Simulation summary

Within DFT (r2SCAN), monoclinic La2Rh2Al3 [C2/m] is found to have a colour CIELAB (L*) of 78, a colour CIELAB (a*) of 1, a colour CIELAB (b*) of 3 and a colour CIELAB (C*) of 3.
La2NiP2 [P63/mmc] was studied in DFT (r2SCAN), where its unscreened plasma energy of free electrons equals 1.89 eV, its least unscreened plasma energy over polarisations equals 1.37 eV, its lowest plasmon equals 15.03 eV, its sunlight absorbed by an opaque piece equals 60 %, its daylight through a 10 nm film equals 35 % and its width of hyperbolic range equals 0.00 eV.
Within DFT (r2SCAN), YCoPdSi2 [I-4m2] is found to have a states at the Fermi level per eV per atom of its element (Y 4d) of 0.56, a states at the Fermi level per eV per atom of its element (Co 3d) of 0.65, a states at the Fermi level per eV per atom of its element (Pd 4d) of 0.18 and a states at the Fermi level per eV per atom of its element (Si 3p) of 0.24.
Within DFT (r2SCAN), orthorhombic Ca5ScMg6 [Immm] is found to have a states at the Fermi level per eV per atom of its element (Ca 3d) of 0.73 and a states at the Fermi level per eV per atom of its element (Sc 3d) of 1.85.
Within DFT (r2SCAN), monoclinic Ta2CuP [P21/m] is found to have a theoretical band gap with spin-orbit coupling of 0.00 eV.
Within r2SCAN+rVV10, monoclinic TlYBr4 [C2/m] is found to have a volume of 34.7 Å³/atom.
orthorhombic RbScCl4 [Pbcn] was studied in r2SCAN+rVV10, where its formation energy equals -2.46 eV/atom.
monoclinic LiCdPuO5 [C2/c] was studied in r2SCAN+U, where its formation energy equals -2.01 eV/atom.
tetragonal Mn2Fe4Ga2C [P4/mmm] was studied in DFT (r2SCAN), where its absorption of a small sphere in water (400 to 700 nm) equals 17 μm²/μm³ and its absorption of a small sphere in water (700 to 1350 nm) equals 5.4 μm²/μm³.
Zn6InGa2 [P4/mmm] was studied in DFT (r2SCAN), where its theoretical band gap equals 0.00 eV.
Within r2SCAN+rVV10 shifted to the HSE06 gap, monoclinic NaPdBr4 [P21/c] is found to have a theoretical onset above band gap of 0.04 eV, an onset of direct absorption at 10 per μm of 1.64 eV, a direct absorption at 589 nm of 6.6 per μm and an efficiency of an ideal solar cell 0.5 μm thick by direct absorption of 30.6 %.
Ti2Rh9Ir [P4/mmm] was studied in DFT (r2SCAN), where its states at Fermi level with spin-orbit coupling equals 0.72 per eV per atom and its cohesive energy with spin-orbit coupling equals 5.70 eV/atom.
C14H13AuClN3 [P-1] was studied in r2SCAN+rVV10, where its volume equals 10.4 Å³/atom.
orthorhombic MgPdGa2 [Cmcm] was studied in DFT (r2SCAN), where its electrons per atom (filled shells, Pd 4d) equals 9.3, its band centre from the Fermi level (filled shells, Pd 4d) equals -3.91 eV, its electrons per atom (filled shells, Ga 4s) equals 1.2, its band centre from the Fermi level (filled shells, Ga 4s) equals -6.55 eV, its electrons per atom (filled shells, Ga 4p) equals 2.4 and its band centre from the Fermi level (filled shells, Ga 4p) equals -3.42 eV.
hexagonal Zr2Mo3Ir [P63/mmc] was studied in DFT (r2SCAN), where its states at the Fermi level equals 0.84 per eV per atom.
Within DFT (r2SCAN), monoclinic LiPb2IO6 [C2/m] is found to have a mean Bader charge (Li) of 0.92 e, a mean Bader charge (Pb) of 1.47 e, a mean Bader charge (I) of 3.62 e and a mean Bader charge (O) of -1.25 e.
Within r2SCAN+rVV10, rhombohedral Hf2SbSe2 [R-3m] is found to have a states at Fermi level with spin-orbit coupling of 0.42 per eV per atom.
Within DFT (r2SCAN), monoclinic Na2SnTeO6 [P21/c] is found to have an electron density of states mass of 0.49 m_e, an effective density of conduction states at 300 K of 8.6e+18 per cm³, a distance to the next conduction band of 2.43 eV, a hole mass of 4.5 m_e, a hole density of states mass of 7.2 m_e and an effective density of valence states at 300 K of 4.8e+20 per cm³.
monoclinic C3H7N2O4PS [P21/c] was studied in r2SCAN+rVV10, where its field gradient Vzz (P) equals -3.48 ×10²¹ V/m², its field gradient's asymmetry (P) equals 0.62, its field gradient Vzz (S) equals 18.9 ×10²¹ V/m², its field gradient's asymmetry (S) equals 0.76, its quadrupole coupling size (S) equals 31.7 MHz and its highest NQR line (S) equals 17.3 MHz.
hexagonal NiRh3Ir3 [P63/m] was studied in DFT (r2SCAN), where its electrons per atom (filled shells, Ni 3d) equals 8.7, its band centre from the Fermi level (filled shells, Ni 3d) equals -2.15 eV, its electrons per atom (filled shells, Rh 4d) equals 8.2, its band centre from the Fermi level (filled shells, Rh 4d) equals -3.34 eV, its electrons per atom (filled shells, Ir 5d) equals 7.8 and its band centre from the Fermi level (filled shells, Ir 5d) equals -3.88 eV.
cubic Ra3AsBr3 [Pm-3m] was studied in r2SCAN+rVV10, where its distance to the next valence band equals 0.00 eV.
Within DFT (r2SCAN), cubic Tb3Au3Sb4 [I-43d] is found to have a mean Bader basin volume (Tb) of 17.7 Å³, a mean Bader basin volume (Au) of 24.8 Å³ and a mean Bader basin volume (Sb) of 28.9 Å³.
Within DFT (r2SCAN), Li5Si2As4 [C2/m] is found to have a states at the Fermi level per eV per atom of its element (Si 3p) of 0.006, a states at the Fermi level per eV per atom of its element (As 4s) of 0.004 and a states at the Fermi level per eV per atom of its element (As 4p) of 0.16.
orthorhombic CsScUSe5 [Cmcm] was studied in r2SCAN+rVV10 shifted to the HSE06 gap, where its refractive index at 589 nm (along a) equals 2.76, its refractive index at 589 nm (along b) equals 2.56 and its refractive index at 589 nm (along c) equals 2.81.